Computed values

With HSE06, we obtain for La on Zr's site next to Y on Zr's site in monoclinic ZrO2 (P21/c) (charge -1, spin 1/2, about C1 symmetry, nucleus: Zr with 7 O at 2.04 to 2.34 Å, 4.02 Å from the atom with the most spin) (remark: this charge is never the stable one; the isotropic part is numerically unsure by about 3 MHz; the isotropic part lacks core polarization) a principal ⁹¹Zr hyperfine value (smallest in size) of -4.62 MHz, a principal ⁹¹Zr hyperfine value (middle in size) of -4.66 MHz and a principal ⁹¹Zr hyperfine value (largest in size) of -16.0 MHz.
Calculations on an aluminum–carbon defect pair (Al_Hf–C_O) in HfZrO₄ (Pc, #7) (polar orthorhombic phase, Hf and Zr in alternate (001) planes, charge 0, spin 1/2, on the O site with 2 Hf and 1 Zr at a mean 2.11 Å, about C1 symmetry, nucleus: Zr with 7 O at 2.03 to 2.78 Å and 1 C at 2.31 Å, 2.31 Å from the atom with the most spin) with HSE06 (remark: the isotropic part is numerically unsure by about 3 MHz; the isotropic part lacks core polarization) yield a principal ⁹¹Zr hyperfine value (smallest in size) of 12.3 MHz, a principal ⁹¹Zr hyperfine value (middle in size) of 13.9 MHz and a principal ⁹¹Zr hyperfine value (largest in size) of 15.0 MHz.
Calculations on a magnesium–zirconium defect pair (Mg_Al–Zr_Al) in corundum (Al₂O₃) (charge -1, spin 1/2, about C1 symmetry, nucleus: Zr with 6 O at 1.97 to 2.21 Å, part of the defect and with the most spin) with HSE06 (remark: hardly checked against measurements for such a metal; much of the isotropic part may be the PAW potential's error; the isotropic part is numerically unsure by about 3 MHz; the orbital term is left out, and may be large; the isotropic part lacks core polarization) yield a principal ⁹¹Zr hyperfine value (smallest in size) of 104 MHz, a principal ⁹¹Zr hyperfine value (middle in size) of 119 MHz and a principal ⁹¹Zr hyperfine value (largest in size) of 193 MHz.